Simulation summary

Task: estimate the hybrid DFT (HSE06) result for Mn_Zr point defect in suspended monolayer 1T-ZrSe2 (remark: such values missed their lab check).
Answer: charge-state transition level (0/-) referenced to the VBM 0.40 eV, charge-state transition level (0/-) under the CBM 0.80 eV, vacuum-referenced (0/-1) charge transition level -5.78 eV, charge-state transition level (-/2-) referenced to the VBM 0.89 eV, charge-state transition level (-/2-) under the CBM 0.32 eV and vacuum-referenced (-1/-2) charge transition level -5.29 eV

Task: estimate the r2SCAN+rVV10 result for the (100) 180° domain wall in tetragonal BaTiO3 (under -1.5% biaxial strain in the plane normal to the polar axis).
Answer: average bond length of Ti in the domain interior 2.001 Å, average bond length of Ba in the domain interior 2.825 Å, mean bond length of Ti at the wall 2.001 Å, mean bond length of Ba at the wall 2.824 Å, d_mean(Ba) at the domain-wall-motion transition state 2.823 Å and d_mean(Ti) at the domain-wall-motion transition state 1.993 Å

Q: What does DFT (r2SCAN) give for vacancy-assisted iron migration in titanium nitride [Fm-3m, no. 225] (Ti-site substitutional–vacancy pair, vacancy also on the Ti site)?
A: The net Bader charge of the Fe atom in the transition state is 0.97 e, the magnetic moment of Fe at the transition state is 2.77 μB, the defect relaxation volume in the saddle-point configuration is 3.2 Å3, the shortest Fe-N interatomic distance at the saddle point is 1.97 Å and the shortest Fe-Ti interatomic distance at the saddle point is 2.43 Å.

Q: What does CCSD(T)//ωB97X-D3(BJ) give for the gas-phase dissociative ionization e⁻ + SOF2 → SF2⁺ + O + 2 e⁻ (remark: not checked against measurements)?
A: The 0 K thermochemical threshold energy is 15.52 eV.

Q: What does ωB97M-V/SMD//B3LYP-D4 give for Ga–N bond cleavage by aqueous H3PO4 in [Ga(OH)3–NH2]⁻ (a cluster model of GaN in alkaline solution) (3 extra explicit H2O, [etchant] = 1 M, incoming ligand coordinates to the metal first) (remark: this method missed its lab check; includes the metal's uptake of water; the metal may hold too few waters)?
A: The ΔGRC relative to isolated reactants (T = 25 °C) is -83.6 kJ mol⁻¹, the ΔG_TS1 relative to the sum of the isolated reactants (Ga–O bond making, T = 25 °C) is -74.5 kJ mol⁻¹, the relative Gibbs energy ΔG of the intermediate (bond uncleaved, incoming non-water group bound to the metal, 25 °C, separated reactants as zero) is -101.1 kJ mol⁻¹, the G_rel(TS2) at 25 °C (Ga–N bond rupture, isolated reactants = 0) is -67.6 kJ mol⁻¹ and the ΔGPC relative to isolated reactants (T = 25 °C) is -97.5 kJ mol⁻¹.

Task: estimate the r2SCAN+rVV10 result for the reaction H* + H* → H2(g) (recombinative desorption) at the two atoms of one dimer (Si-H and Sn-H) on hydrogen-passivated silicon (001) surface with 2×1 periodicity (slab model with a 2.36 nm² lateral cell) (remark: not checked against measurements; the surface rearranged as it relaxed).
Answer: reaction energy including product desorption 1.50 eV, reaction energy with products still adsorbed 1.43 eV and energy required to desorb the gaseous product 0.06 eV

Task: estimate the HSE06 on r2SCAN geometries result for a Zn atom (neighbours O at 1.93, 1.99, 2.01 and 2.12 Å; H at 1.68 Å; nearest metal In at 3.06 Å; 1.68 Å from the defect) at interstitial H (charge 0; as H on metal; nearest metals Zn at 1.7 Å, Ga at 2.5 Å, In at 2.8 Å, Ga at 2.9 Å and In at 2.9 Å) in In-Ga-Zn oxide (amorphous, 3:2:1 metal atomic ratio) (remark: a learned potential made the glass; this form is never the stable one in HSE06).
Answer: spin-up minus spin-down s-electron count in the atomic PAW sphere -0.014 electrons, on-site p spin magnetisation within the PAW radius 0.003 electrons and d-orbital spin population in the atom's PAW sphere 0.093 electrons

Task: estimate the DFT (r2SCAN) result for H at an interstitial site in low-density amorphous InGaZnO4, ρ = 5.53 g cm⁻³ (charge +1, hydroxyl O bonded to Ga at 1.92 Å and Zn at 2.09 and 2.13 Å, next O at 2.02 Å from H) (remark: a learned potential made the glass; this method's wavenumbers just missed their lab check).
Answer: harmonic O–H stretch wavenumber 3459 cm-1, d_O-H 0.979 Å and Bader charge of H 0.58 e